formula, case, theory, remark, frozen-atom removal energy (to take neutral Si(CH3)3 far away with every atom frozen) [eV]
α-cristobalite SiO2(101) with 2.4 OSiMe3 and 2.4 OH per nm², "recoil ejection of Si(CH3)3 from the surface, kick along the outward normal to the group Si(CH3)3 as a whole, which has 1 Si-O bond to the surface and whose Si lies 2.25 Å below the highest atom, 1.63 nm² cell at 0 K", r²SCAN+rVV10 on r²SCAN geometries, not checked against measurements, 6.34